Relaxed structures from a DFT study of the aqueous equilibrium [TeO(C2H3O2)(OH)4]⁻ ⇌ [TeO2(C2H3O2)(OH)3]²⁻ + H⁺; ligand, in any protonation state: acetate

They can include metastable forms and fragments. Learned potentials proposed many of the starting structures.

A dissolved species (2 C, 6 H, 7 O and 1 Te atoms, charge -2, singlet), relaxed in B3LYP-D4 in a continuum of water:
16
pbc="F F F"
Te -1.521 0.159 -1.104
O 0.634 -0.218 -0.283
C 1.098 -0.129 0.911
C 2.565 -0.464 1.069
O 0.423 0.232 1.904
H 3.157 0.36 0.637
H 2.83 -0.579 2.127
H 2.812 -1.378 0.51
O -0.746 -0.579 -2.635
O -3.268 0.532 -1.624
O -1.871 -1.652 -0.258
O -0.714 1.964 -1.549
O -1.837 0.856 0.732
H -1.032 0.651 1.292
H -1.613 -2.325 -0.911
H -0.918 2.571 -0.817

A dissolved species (2 C, 4 H, 6 O and 1 Te atoms, charge -2, singlet), relaxed in B3LYP-D4 in a continuum of water:
13
pbc="F F F"
Te 1.248 0.114 -0.842
O -1.284 1.258 2.561
C -0.934 0.687 1.513
C -1.851 -0.312 0.843
O 0.215 0.959 0.969
H -1.297 -1.212 0.543
H -2.259 0.142 -0.074
H -2.679 -0.58 1.511
O 1.267 -1.53 0.009
O -0.185 0.679 -1.863
O 2.172 -0.556 -2.511
O 2.572 1.325 -0.394
H 3.015 -0.974 -2.265

A dissolved species (2 C, 6 H, 7 O and 1 Te atoms, charge -2, singlet), relaxed in B3LYP-D4 in a continuum of water:
16
pbc="F F F"
Te -1.472 0.122 -1.195
O 0.698 -0.151 -0.38
C 1.143 -0.131 0.824
C 2.603 -0.491 0.984
O 0.445 0.144 1.828
H 3.21 0.031 0.23
H 2.96 -0.249 1.994
H 2.718 -1.573 0.811
O -0.666 -0.549 -2.735
O -3.241 0.411 -1.697
O -1.689 -1.758 -0.469
O -0.768 1.976 -1.613
O -1.817 0.785 0.66
H -1.012 0.577 1.219
H -2.114 -1.697 0.404
H -0.997 2.556 -0.867

A dissolved species (2 C, 6 H, 7 O and 1 Te atoms, charge -2, singlet), relaxed in B3LYP-D4 in a continuum of water:
16
pbc="F F F"
Te 1.348 1.265 -0.252
O -0.003 -1.379 1.562
C -0.784 -1.009 0.662
C -2.146 -1.646 0.506
O -0.51 -0.094 -0.207
H -2.154 -2.239 -0.423
H -2.373 -2.302 1.356
H -2.919 -0.869 0.407
O 2.916 2.193 -0.616
O 0.126 2.322 -1.482
O 2.27 -0.194 0.771
O 1.576 0.128 -1.904
O 0.626 2.082 1.27
H 1.545 -0.716 1.204
H 0.832 -0.498 -1.937
H -0.351 2.955 -0.917

A dissolved species with 12 outer waters (2 C, 30 H, 19 O and 1 Te atoms, charge -2, singlet), relaxed in B3LYP-D4 in a continuum of water:
52
pbc="F F F"
Te 0.192 0.89 0.15
O 2.013 0.701 1.367
C 2.22 0.985 2.616
C 3.601 0.638 3.111
O 1.378 1.519 3.36
H 4.317 1.349 2.668
H 3.65 0.709 4.204
H 3.883 -0.37 2.776
O 1.206 -0.177 -1.029
O -1.381 1.067 -0.852
O -0.382 -0.71 1.215
O 1.042 2.595 -0.499
O -0.489 2.052 1.613
H 0.118 1.928 2.399
H -1.341 -0.624 1.487
H 1.623 2.387 -1.266
O -0.01 -3.285 0.231
H -0.202 -2.389 0.593
H 0.909 -3.177 -0.108
O -0.808 4.665 -0.91
H -0.147 3.948 -0.784
H -1.668 4.208 -0.802
O -3.026 -0.64 1.824
H -3.19 0.322 1.974
H -3.268 -0.78 0.881
O 0.113 -1.338 -3.202
H -0.574 -1.943 -2.836
H 0.442 -0.848 -2.402
O 2.504 -2.499 -0.688
H 2.076 -1.602 -0.718
H 2.534 -2.764 -1.633
O -3.174 2.116 2.144
H -3.438 2.467 1.268
H -2.191 2.105 2.061
O 2.69 1.439 -2.539
H 2.184 0.732 -2.048
H 2.278 1.478 -3.415
O -1.724 -2.998 -1.933
H -1.121 -3.183 -1.172
H -2.31 -2.278 -1.602
O 2.277 -2.975 -3.468
H 1.462 -2.407 -3.448
H 1.958 -3.863 -3.687
O -3.167 -0.854 -0.935
H -3.906 -0.512 -1.459
H -2.469 -0.127 -0.936
O -3.106 3.02 -0.512
H -2.454 2.265 -0.648
H -3.75 2.942 -1.231
O 1.002 -1.918 3.291
H 0.544 -1.439 2.565
H 1.078 -2.826 2.962
